Simulation summary

sapphire (alumina), Y–Y complex (Y_Al–Y_Al), charge +1, spin 1/2, about C1 symmetry, nucleus: Y with 8 O at 2.07 to 3.00 Å, part of the defect, 4.12 Å from the atom with the most spin
functional: PBEsol on HSE06 geometries
remark: the isotropic part lacks core polarization
A_iso(⁸⁹Y): -4.85 MHz
anisotropic ⁸⁹Y hyperfine parameter b (A∥ = a + 2b): -5.65 MHz

cubic yttrium oxide, Al–vacancy complex (Al_Y–V_O), charge -1, spin 1/2, on the Y site with 6 O at a mean 2.28 Å, about C1 symmetry, nucleus: Y with 5 O at 2.15 to 2.37 Å, 3.62 Å from the atom with the most spin
functional: PBEsol on HSE06 geometries
remark: hardly checked against measurements for such a metal; the orbital term is left out, and may be large; the isotropic part lacks core polarization
A_iso(⁸⁹Y): -24.5 MHz
anisotropic ⁸⁹Y hyperfine parameter b (A∥ = a + 2b): -2.73 MHz

monoclinic HfO2 in P21/c, Y on Hf's site next to interstitial H, charge +1, spin 1/2, about C1 symmetry, nucleus: Y with 7 O at 2.16 to 2.39 Å, part of the defect, 2.39 Å from the atom with the most spin
functional: PBEsol on HSE06 geometries
remark: the isotropic part lacks core polarization
A_iso(⁸⁹Y): 1.87 MHz
anisotropic ⁸⁹Y hyperfine parameter b (A∥ = a + 2b): -0.05 MHz

aluminum nitride, Y–H complex (Y_Al–Hᵢ), charge 0, spin 1/2, about Cs symmetry, nucleus: Y with 1 H at 2.15 Å and 5 N at 2.16 to 2.90 Å, part of the defect, 2.15 Å from the atom with the most spin
functional: DD-PBE0 on HSE06 geometries
remark: this charge is never the stable one; the isotropic part lacks core polarization
A_iso(⁸⁹Y): 5.40 MHz
anisotropic ⁸⁹Y hyperfine parameter b (A∥ = a + 2b): -6.31 MHz

ZrSiO4 in I41/amd, N on O's site next to Y on Zr's site, charge 0, spin 1, about Cs symmetry, nucleus: Y with 7 O at 2.20 to 2.38 Å and 1 N at 2.69 Å, part of the defect, 2.69 Å from the atom with the most spin
functional: DD-PBE0 on HSE06 geometries
remark: the isotropic part lacks core polarization
A_iso(⁸⁹Y): 0.58 MHz
anisotropic ⁸⁹Y hyperfine parameter b (A∥ = a + 2b): -1.18 MHz

A-type lanthanum oxide, Y on the La site (Y_La), charge -1, spin 1/2, about Cs symmetry, nucleus: Y with 7 O at 2.22 to 2.95 Å, part of the defect, 5.22 Å from the atom with the most spin
functional: r2SCAN on HSE06 geometries
remark: hardly checked against measurements for such a metal; the defect's images may have set the spin's place; the isotropic part lacks core polarization
A_iso(⁸⁹Y): 3.09 MHz
anisotropic ⁸⁹Y hyperfine parameter b (A∥ = a + 2b): -0.79 MHz

HfZrO4 in Pc, Ga on Hf's site next to Y on Zr's site, polar orthorhombic phase, Hf and Zr in alternate (001) planes, charge -1, spin 1/2, about C1 symmetry, nucleus: Y with 8 O at 2.13 to 3.05 Å, part of the defect, 2.42 Å from the atom with the most spin
functional: PBEsol on HSE06 geometries
remark: this charge is never the stable one; the isotropic part lacks core polarization
A_iso(⁸⁹Y): 0.79 MHz
anisotropic ⁸⁹Y hyperfine parameter b (A∥ = a + 2b): -0.51 MHz